Task: estimate the ωB97M-V/C-PCM//B3LYP-D4 result for rupture of the silicon–oxygen bond of the low-k organosilicate model compound Si(CH3)2(OH)-OSiH3 by the HF2⁻ anion in an aqueous medium (3 additional explicit water molecules, 1 M etchant, associative mechanism) (remark: this method missed its lab check; the change with temperature is unreliable).
Answer: log10 of the Eyring rate per bond in s⁻¹ (80 °C, 1 mol/L of etchant) 1.2

Task: estimate the ωB97M-V/C-PCM//B3LYP-D4 result for the cleavage of the Ge–Ge bond in the Ge cluster model Ge(OH)3-GeH3 by aqueous HF2⁻ (3 additional explicit water molecules, 1 M etchant, associative mechanism) (remark: this method missed its lab check; the change with temperature is unreliable; ωB97M-V's barriers for Ge and SiGe are far above those from measured etch rates).
Answer: log10 of the Eyring rate per bond in s⁻¹ (80 °C, 1 mol/L of etchant) -7.4

Q: What does r2SCAN-D4/SMD//B3LYP-D4 give for Si nitride Si-N scission by H3PO4 (Si(NHSiH3)F2-NHSiH3 cluster, aqueous phase) (3 additional explicit water molecules, 1 M etchant, associative mechanism) (remark: this method missed its lab check; the change with temperature is unreliable; ωB97M-V's Si-N barriers are far below those from measured etch rates)?
A: The log10 of the Eyring rate per bond in s⁻¹ (80 °C, 1 mol/L of etchant) is 6.9 and the log10 of the Eyring rate per bond in s⁻¹ (160 °C, 1 mol/L of etchant) is 6.1.

Task: estimate the LC-ωPBE-D3(BJ)/SMD//B3LYP-D4 result for ClO⁻-mediated Ge–Ge bond oxidation of the Ge model cluster Ge(GeH3)(OH)2–GeH3 in water (3 additional explicit water molecules, 1 M etchant, stepwise oxidation) (remark: this method missed its lab check; the change with temperature is unreliable; ωB97M-V's barriers for Ge and SiGe are far above those from measured etch rates).
Answer: log10 of the Eyring rate per bond in s⁻¹ (80 °C, 1 mol/L of etchant) -5.7

Task: estimate the DLPNO-CCSD(T)/CBS//B3LYP-D4 plus ωB97M-V/SMD solvation result for Si–O bond cleavage in SiF3-OSi(OH)3 (a cluster model of SiO2) by HF together with H3O⁺ in aqueous solution (1 M pre-complexed etchant, +3 explicit H2O, associative route) (remark: this method missed its lab check; the change with temperature is unreliable).
Answer: log10 of the Eyring rate per bond in s⁻¹ (80 °C, 1 mol/L of preassociated etchant) 3.7

Task: estimate the r2SCAN-D4/SMD//B3LYP-D4 result for Si–O bond scission in Si(CH3)3–OSiH3 (low-k SiCOH cluster model) by HF together with H3O⁺ in water (with 3 extra waters treated explicitly, 1 mol L⁻¹ preassembled etchant, direct pathway involving no adduct) (remark: this method missed its lab check; the change with temperature is unreliable).
Answer: log10 of the Eyring rate per bond in s⁻¹ (80 °C, 1 mol/L of preassociated etchant) -1.2

Task: estimate the ωB97M-V/C-PCM//B3LYP-D4 result for the aqueous cleavage of the Ga-O bond of Ga(OH)2(H2O)-OSn(OH)3 (a cluster model of an oxide of In, Ga, Zn or Sn, such as IGZO or ITO) by HCl (3 further explicit waters, etchant at 1 mol/L, its parts already together, a path on which the metal first binds the new group) (remark: this method missed its lab check; the change with temperature is unreliable; the vibrations don't confirm a saddle; the metal has fewer neighbors than in many solids, so may react far more easily than its film; the metal may hold too few waters; ωB97M-V's barriers on metals are below measured ones; forms with a further bridge, which can be much lower, were left out).
Answer: log10 of the Eyring rate per bond in s⁻¹ (80 °C, 1 mol/L of preassociated etchant) 9.9

Q: What does PBE0-D3(BJ)/SMD//B3LYP-D4 give for the Ge–N bond-breaking step in wet etching of surface-oxidized germanium nitride by aqueous H2O2 (Ge(OH)3-NHGe(OH)3 cluster, no O–O scission) (3 additional explicit water molecules, 1 M etchant, associative mechanism) (remark: this method missed its lab check; the change with temperature is unreliable)?
A: The log10 of the Eyring rate per bond in s⁻¹ (80 °C, 1 mol/L of etchant) is 3.5.

Task: estimate the PBE0-D3(BJ)/SMD//B3LYP-D4 result for the aqueous cleavage of the Si-Si bond of SiH3-SiH3 (a cluster model of silicon) by HF with acetic acid (with 3 extra waters treated explicitly, 1 mol L⁻¹ preassembled etchant, direct pathway involving no adduct) (remark: this method missed its lab check; the change with temperature is unreliable).
Answer: log10 of the Eyring rate per bond in s⁻¹ (80 °C, 1 mol/L of preassociated etchant) -4.6

Task: estimate the PBE0-D3(BJ)/SMD//B3LYP-D4 result for HF attack on a Ga(OH)2(H2O)-PH2 cluster representing GaP with Ga–P bond rupture in aqueous medium (no further explicit waters, etchant at 1 mol/L, a path on which the metal first binds the new group) (remark: this method missed its lab check; the change with temperature is unreliable; the metal has fewer neighbors than in many solids, so may react far more easily than its film; the metal may hold too few waters; ωB97M-V's barriers on metals are below measured ones).
Answer: log10 of the Eyring rate per bond in s⁻¹ (80 °C, 1 mol/L of etchant) 2.8

Q: What does r2SCAN-D4/SMD//B3LYP-D4 give for HOCl oxidation of the Si–H bond of the Si model cluster SiH(SiH3)2–H in water (3 additional explicit water molecules, 1 M etchant, single-step oxidation) (remark: this method missed its lab check; the change with temperature is unreliable; B3LYP-D4 and ωB97M-V disagree, so the saddle may be misplaced)?
A: The log10 of the Eyring rate per bond in s⁻¹ (80 °C, 1 mol/L of etchant) is -1.1.

Task: estimate the PBE0-D3(BJ)/SMD//B3LYP-D4 result for the aqueous cleavage of the Ge-O bond of Ge(GeH3)3-OH (a cluster model of germanium) by F⁻ (3 further explicit waters, etchant at 1 mol/L, associative path) (remark: this method missed its lab check; the change with temperature is unreliable).
Answer: log10 of the Eyring rate per bond in s⁻¹ (80 °C, 1 mol/L of etchant) 0.0

Task: estimate the ωB97M-V/C-PCM//B3LYP-D4 result for the wet-etch step in which aqueous F⁻ breaks the Si-H bond on silicon (modeled as the cluster Si(SiH3)2(OH)-H) (3 additional explicit water molecules, 1 M etchant, associative mechanism) (remark: this method missed its lab check; the change with temperature is unreliable).
Answer: log10 of the Eyring rate per bond in s⁻¹ (80 °C, 1 mol/L of etchant) 0.1

Q: What does LC-ωPBE-D3(BJ)/SMD//B3LYP-D4 give for the aqueous cleavage of the Sn-O bond of Sn(CH3)(OH)2-OSn(OH)2CH3 (a cluster model of a tin-oxo resist) by H2O2 (keeping its O-O bond) (microsolvated by 3 extra waters, 1 mol/L etchant, metal binds the entering ligand first) (remark: this method missed its lab check; the change with temperature is unreliable; the metal has fewer neighbors than in many solids, so may react far more easily than its film; the metal may hold too few waters; ωB97M-V's barriers on metals are below measured ones; forms with a further bridge, which can be much lower, were left out)?
A: The log10 of the Eyring rate per bond in s⁻¹ (80 °C, 1 mol/L of etchant) is 8.1.

Task: estimate the LC-ωPBE-D3(BJ)/SMD//B3LYP-D4 result for the reaction of HCl with the zirconium silicate model compound Zr(OH)3-OSi(OH)3 to break the Zr–O bond under aqueous conditions (extra explicit H2O: 3, etchant: 1 mol/L, preassociated, pathway: metal binds incoming ligand first) (remark: this method missed its lab check; the change with temperature is unreliable; the vibrations don't confirm a saddle; the metal has fewer neighbors than in many solids, so may react far more easily than its film; the metal may hold too few waters; ωB97M-V's barriers on metals are below measured ones; forms with a further bridge, which can be much lower, were left out).
Answer: log10 of the Eyring rate per bond in s⁻¹ (80 °C, 1 mol/L of preassociated etchant) 2.6

Task: estimate the LC-ωPBE-D3(BJ)/SMD//B3LYP-D4 result for Mo–O bond cleavage in MoO2(OH)-OMoO2OH (a cluster model of MoO3) by HF together with H3O⁺ in aqueous solution (extra explicit H2O: 3, etchant: 1 mol/L, preassociated, pathway: metal binds incoming ligand first) (remark: this method missed its lab check; the change with temperature is unreliable; rough, as its top isn't a saddle; B3LYP-D4 and ωB97M-V disagree, so the saddle may be misplaced; the metal has fewer neighbors than in many solids, so may react far more easily than its film; the metal may hold too few waters; ωB97M-V's barriers on metals are below measured ones; forms with a further bridge, which can be much lower, were left out).
Answer: log10 of the Eyring rate per bond in s⁻¹ (80 °C, 1 mol/L of preassociated etchant) 5.8